{"compound": "amorphous InGaZnO₄ generated with a cooling rate of 270 K/ps", "system": "H atom (of a hydroxyl; nearest O at 0.978 and 2.33 Å; its O has Ga at 1.97 Å (which has 5 O), In at 2.22 Å (6 O), In at 2.48 Å (6 O)) at an O vacancy holding two H (charge +2; as one H on metal and a hydroxyl; the missing O was bonded to 2 In and 2 Zn; nearest metals Zn at 1.7 Å, Zn at 1.9 Å, In at 2.9 Å, In at 3.4 Å and Ga at 3.5 Å)", "method": "DFT-r2SCAN", "remark": "such values missed their lab check, which had only other elements; a learned potential made the glass; includes a lasting rearrangement of the glass", "C_Q(²H) [MHz]": 0.263, "quadrupole asymmetry parameter η": 0.03}
{"compound": "CHC adsorbed on Si/Ti-terminated C54-TiSi2(131) (axes a < b < c)", "method": "optB88-vdW//rev-vdW-DF2", "remark": "the same calculation in rev-vdW-DF2 missed its lab check", "E_f (vs. CH₄(g), H₂(g)) [eV]": 2.45}
{"compound": "Mo", "space_group": "Im-3m", "system": "Hf on Mo's site at the 1/2⟨111⟩ screw dislocation, Burgers vector 1/2⟨111⟩, line along ⟨111⟩, one defect per 8.1 Å of line", "method": "DFT-PBEsol", "remark": "the same calculation in r2SCAN missed its lab check in other metals", "dislocation binding energy E_b (E_b > 0 means attraction) [eV]": 0.06}
{"compound": "silicon", "system": "iron interstitial defect, net spin 3 μB at charge +1 and 2 μB at charge 0", "method": "DFT-HSE06", "remark": "this level is far from its measurements; such values missed their lab check", "FWHM at 0 K of the luminescence from electron capture by a centre of charge +1 [eV]": 0.12, "FWHM at 0 K of the luminescence from hole capture by a centre of charge 0 [eV]": 0.13}
{"compound": "(001) slab in vacuum with 6 cation layers cleaved from bulk θ-Al₂O₃ (space group C2/m)", "system": "indexed on a 11.8 × 2.9 × 5.6 Å cell, 2×1 cell, with 2 × (O replaced by NH) on each face per 34 Å² cell", "method": "r2SCAN+rVV10", "remark": "the same calculation in HSE06 missed its lab check; sensitive to the arrangement of H; the k-mesh can miss a band edge", "bulk-referenced ionization potential (average of the two surfaces) [eV]": 6.88}
{"compound": "O₃ on fully dehydroxylated α-quartz SiO₂(0001), closed by siloxane bridges", "system": "coverage 0.70 per nm², intact", "method": "r2SCAN+rVV10", "shortest non-bonded adsorbate O to surface O distance [Å]": 2.93, "largest Δr(O–O) upon adsorption [Å]": 0.001}
{"compound": "wurtzite AlN with Mg on 25% of the cation sites and Zr on 25% of the cation sites, with the dopants filling adjacent basal planes in turn", "system": "stress-free, Al24Mg12Zr12N48 cell", "method": "DFT-r2SCAN", "remark": "not checked against measurements", "a-axis lattice constant [Å]": 3.278, "lattice constant c [Å]": 5.262}
{"compound": "CH₂CO_ads on ruthenium (0001)", "method": "detailed balance with unit sticking on RPBE//rev-vdW-DF2", "remark": "the same calculation in rev-vdW-DF2 missed its lab check on binding energies", "log10 of the desorption rate constant in s⁻¹ at 200 °C": 6.7, "log10 of the desorption rate constant in s⁻¹ at 300 °C": 8.6, "log10 of the desorption rate constant in s⁻¹ at 400 °C": 9.9}
{"compound": "surface decomposition of CH₂C* to CHC* + H* on the Si termination of CoSi₂(111)", "method": "rev-vdW-DF2", "remark": "this method missed its lab check", "transition-state energy relative to the adsorbed reactant [eV]": 1.04}
{"compound": "tetragonal hafnia", "space_group": "P4₂/nmc", "system": "nickel interstitial defect", "method": "DFT-r2SCAN", "remark": "this charge state isn't settled", "nearest-neighbour Ni–O distance, charge state +4 [Å]": 1.84}
{"compound": "Ir substituted at the Ta position in non-crystalline TaC", "system": "mean over sites", "method": "DFT-r2SCAN", "remark": "not checked against measurements; a learned potential made the glass; some hops differ from the host atom's; some hops don't start from their lowest state; sites were chosen for an easy hop of the host's atom", "impurity–vacancy binding energy with a neighboring V_Ta (positive values mean attraction) [eV]": -0.23, "vacancy-mechanism activation energy referenced to Ta self-diffusion, ΔE_m − E_b with E_b positive for attraction [eV]": -0.53}
{"compound": "surface reaction Rh(acac)2(ads) + O(ads) → Rh(CH₃C(O)CHC(CH₂)O)(acac)(ads) + OH(ads) on Rh(211)", "system": "acac: acetylacetonate", "method": "RPBE//rev-vdW-DF2", "remark": "the barrier may be too low, as DFT didn't follow the whole path", "E_act vs. separately adsorbed reactants [eV]": 1.55}
{"compound": "C in place of one Si atom 4.2 Å below the Si-terminated TaSi2(10-12) surface", "method": "rev-vdW-DF2", "height of C relative to the top atomic plane of the clean surface [Å]": -4.13, "C offset from the lattice site [Å]": 0.22, "distance between C and the closest Ta atom [Å]": 2.25, "distance between C and the closest Si atom [Å]": 2.57, "q_Bader(C) [e]": -1.13, "maximal displacement magnitude among host atoms [Å]": 0.33}
{"compound": "monoclinic ZrO₂(1̄11), hydroxylated (4.5 bridging OH per nm²)", "system": "reaction hexyne → C6H10* (in which its C bonds to the surface's O; hexyne = 3-hexyne), 1.33 nm² cell", "method": "optB88-vdW//r2SCAN+rVV10", "remark": "r2SCAN+rVV10 missed its lab check on barriers", "activation barrier from the adsorbed state [eV]": 1.27, "transition-state energy relative to the separated reactants [eV]": 0.39}
{"compound": "tetragonal Li₂PdH₂", "space_group": "I4/mmm", "method": "DFT-r2SCAN", "cell parameter a [Å]": 3.089, "lattice parameter c [Å]": 10.268}
{"compound": "gaseous SiHCl3", "method": "PBE0-D3(BJ)", "Si-H bond length (central atom to ligand) [Å]": 1.468, "Si-Cl bond length (central atom to ligand) [Å]": 2.030, "intrinsic atomic orbital charge on the central Si [e]": 1.02, "QTAIM atomic charge q(Si) at the central atom [e]": 2.89}
{"compound": "gas-phase reaction Co(CO)4 → Co(CO)3 + CO", "method": "RPBE//PBE0-D3(BJ)", "remark": "the same calculation in ωB97M-V missed its lab check", "enthalpy of reaction at 298 K [kJ mol⁻¹]": 126.3}
{"compound": "cubic gallium(III) arsenide", "space_group": "F4̄3m", "system": "Zn_Ga at the ISF on the (111) plane, charge -1, relative to its site in the bulk on the polar fault's lower-energy side", "method": "PBEsol on rescaled r2SCAN geometries (VASP)", "remark": "not checked against measurements; uncertain by about 0.005 eV from the potential step across the fault", "site energy at 0.4 Å from the fault center toward the cation face (hexagonal stacking) [eV]": 0.019, "relative energy of the site in a hexagonally stacked layer 2.9 Å from the fault centre towards the anion-terminated face [eV]": 0.007}
{"compound": "bare W(110) surface", "system": "reaction Hf(OtBu)4 → C16H35HfO4* + H* (by C-H scission; Hf(OtBu)4 = tetrakis(tert-butoxo)hafnium) at a full inhibitor layer of butanethiol (bound by BuSH → C4H9* + S* + ½ H2; 2.7 per nm²), less one molecule per cell,, 1.48 nm² cell, gas at 10 Pa", "method": "transition-state theory on r2SCAN+rVV10", "remark": "not checked against measurements; assumes that the H is carried off; with estimated vibrations", "log₁₀ of the net reaction rate per surface site (s⁻¹) at 150 °C, side reactions ignored": -0.3, "log₁₀ of the net reaction rate per surface site (s⁻¹) at 250 °C, side reactions ignored": -1.7, "log₁₀ of the net reaction rate per surface site (s⁻¹) at 350 °C, side reactions ignored": -2.6}